{"compound": "monoclinic HfO2", "space_group": "#14", "system": "F substituting for O paired with Mg substituting for Hf, charge 0, spin 1/2, on the O site with 3 Hf at a mean 2.08 Å, about C1 symmetry, nucleus: O with 2 Hf at 2.00 to 2.01 Å and 1 Mg at 2.13 Å, 2.72 Å from the atom with the most spin", "method": "HSE06", "remark": "this charge is never the stable one", "oxygen-17 hyperfine interaction tensor eigenvalue closest to zero [MHz]": 0.23, "intermediate-magnitude principal value of the ¹⁷O hyperfine tensor [MHz]": 0.40, "largest-magnitude principal value of the ¹⁷O hyperfine tensor [MHz]": -18.6, "core-polarization contribution to the ¹⁷O isotropic hyperfine coupling constant [MHz]": 5.08}
{"compound": "monoclinic ZrO2", "space_group": "P21/c", "system": "C on O's site next to Y on Zr's site, charge +2, spin 1/2, on the O site with 3 Zr at a mean 2.09 Å, about C1 symmetry, nucleus: O with 4 Zr at 2.13 to 2.32 Å, 2.59 Å from the atom with the most spin", "method": "HSE06", "oxygen-17 hyperfine interaction tensor eigenvalue closest to zero [MHz]": -5.42, "intermediate-magnitude principal value of the ¹⁷O hyperfine tensor [MHz]": -5.63, "largest-magnitude principal value of the ¹⁷O hyperfine tensor [MHz]": -12.3, "core-polarization contribution to the ¹⁷O isotropic hyperfine coupling constant [MHz]": 1.30}
{"compound": "alpha-Al2O3", "space_group": "#167", "system": "Rh substituting for Al, charge +2, spin 1, about C1 symmetry, nucleus: O with 3 Al at 1.88 to 2.03 Å and 1 Rh at 1.94 Å, 1.94 Å from the atom with the most spin", "method": "HSE06", "oxygen-17 hyperfine interaction tensor eigenvalue closest to zero [MHz]": 2.25, "intermediate-magnitude principal value of the ¹⁷O hyperfine tensor [MHz]": 4.31, "largest-magnitude principal value of the ¹⁷O hyperfine tensor [MHz]": -18.8, "core-polarization contribution to the ¹⁷O isotropic hyperfine coupling constant [MHz]": 4.99}
{"compound": "rutile GeO2", "space_group": "P42/mnm", "system": "Cu on Ge's site, charge +1, spin 2, about C2v symmetry, nucleus: O with 1 Cu at 1.98 Å and 2 Ge at 1.98 to 2.04 Å, 1.98 Å from the atom with the most spin, mean of 2 alike", "method": "HSE06", "oxygen-17 hyperfine interaction tensor eigenvalue closest to zero [MHz]": -2.91, "intermediate-magnitude principal value of the ¹⁷O hyperfine tensor [MHz]": 12.5, "largest-magnitude principal value of the ¹⁷O hyperfine tensor [MHz]": -84.1, "core-polarization contribution to the ¹⁷O isotropic hyperfine coupling constant [MHz]": 31.8}
{"compound": "ordered Hf0.5Zr0.5O2", "space_group": "#7", "system": "Cr substituting for Hf, polar orthorhombic phase, Hf and Zr in alternate (001) planes, charge -2, spin 2, about C1 symmetry, nucleus: O with 1 Hf at 2.04 Å and 2 Zr at 2.04 to 2.14 Å, 2.66 Å from the atom with the most spin", "method": "HSE06", "oxygen-17 hyperfine interaction tensor eigenvalue closest to zero [MHz]": -4.63, "intermediate-magnitude principal value of the ¹⁷O hyperfine tensor [MHz]": -4.66, "largest-magnitude principal value of the ¹⁷O hyperfine tensor [MHz]": -7.08, "core-polarization contribution to the ¹⁷O isotropic hyperfine coupling constant [MHz]": 0.24}
{"compound": "hafnon (HfSiO4)", "system": "B substituting for Si paired with N substituting for O, charge +3, spin 1/2, about C1 symmetry, nucleus: O with 1 B at 1.41 Å and 2 Hf at 2.13 to 2.34 Å, 2.58 Å from the atom with the most spin", "method": "HSE06", "oxygen-17 hyperfine interaction tensor eigenvalue closest to zero [MHz]": 1.36, "intermediate-magnitude principal value of the ¹⁷O hyperfine tensor [MHz]": 2.05, "largest-magnitude principal value of the ¹⁷O hyperfine tensor [MHz]": -3.53, "core-polarization contribution to the ¹⁷O isotropic hyperfine coupling constant [MHz]": 1.20}
{"compound": "monoclinic Ga2O3", "system": "Ca substituting for Ga, charge +1, spin 1, on the Ga site with 6 O at a mean 2.00 Å, about C1 symmetry, nucleus: O with 2 Ga at 1.91 to 2.06 Å and 1 Ca at 2.31 Å, with the most spin", "method": "HSE06", "oxygen-17 hyperfine interaction tensor eigenvalue closest to zero [MHz]": 31.9, "intermediate-magnitude principal value of the ¹⁷O hyperfine tensor [MHz]": 33.2, "largest-magnitude principal value of the ¹⁷O hyperfine tensor [MHz]": -153, "core-polarization contribution to the ¹⁷O isotropic hyperfine coupling constant [MHz]": 52.3}
{"compound": "quartz (SiO2)", "space_group": "#154", "system": "Ge substituting for Si paired with an interstitial K atom, charge 0, spin 1/2, about C1 symmetry, nucleus: O with 1 Si at 1.59 Å, 1 Ge at 1.90 Å and 1 K at 2.56 Å, 1.9 Å from the atom with the most spin", "method": "HSE06", "remark": "this charge is never the stable one", "oxygen-17 hyperfine interaction tensor eigenvalue closest to zero [MHz]": -124, "intermediate-magnitude principal value of the ¹⁷O hyperfine tensor [MHz]": -125, "largest-magnitude principal value of the ¹⁷O hyperfine tensor [MHz]": -202, "core-polarization contribution to the ¹⁷O isotropic hyperfine coupling constant [MHz]": 19.4}
{"compound": "cubic Y2O3", "space_group": "#206", "system": "Hf substituting for Y paired with N substituting for O, charge +1, spin 1/2, on the Y site with 6 O at a mean 2.28 Å, about C1 symmetry, nucleus: O with 4 Y at 2.24 to 2.32 Å, 3.04 Å from the atom with the most spin", "method": "HSE06", "oxygen-17 hyperfine interaction tensor eigenvalue closest to zero [MHz]": -0.03, "intermediate-magnitude principal value of the ¹⁷O hyperfine tensor [MHz]": -0.11, "largest-magnitude principal value of the ¹⁷O hyperfine tensor [MHz]": -6.53, "core-polarization contribution to the ¹⁷O isotropic hyperfine coupling constant [MHz]": 1.57}
{"compound": "anatase TiO2", "space_group": "I41/amd", "system": "Mn on Ti's site, charge -1, spin 2, about D2d symmetry, nucleus: O with 2 Ti at 1.85 to 1.92 Å and 1 Mn at 2.02 Å, 2.02 Å from the atom with the most spin, mean of 4 alike", "method": "HSE06", "oxygen-17 hyperfine interaction tensor eigenvalue closest to zero [MHz]": -9.40, "intermediate-magnitude principal value of the ¹⁷O hyperfine tensor [MHz]": -9.81, "largest-magnitude principal value of the ¹⁷O hyperfine tensor [MHz]": -11.6, "core-polarization contribution to the ¹⁷O isotropic hyperfine coupling constant [MHz]": 0.48}
{"compound": "zircon-type ZrSiO4", "system": "O vacancy defect paired with an interstitial H atom, charge 0, spin 1/2, about Cs symmetry, nucleus: O with 1 Si at 1.62 Å and 2 Zr at 2.12 to 2.25 Å, 4.42 Å from the atom with the most spin, mean of 2 alike", "method": "HSE06", "remark": "this charge is never the stable one", "oxygen-17 hyperfine interaction tensor eigenvalue closest to zero [MHz]": -13.9, "intermediate-magnitude principal value of the ¹⁷O hyperfine tensor [MHz]": -14.1, "largest-magnitude principal value of the ¹⁷O hyperfine tensor [MHz]": -19.2, "core-polarization contribution to the ¹⁷O isotropic hyperfine coupling constant [MHz]": 0.95}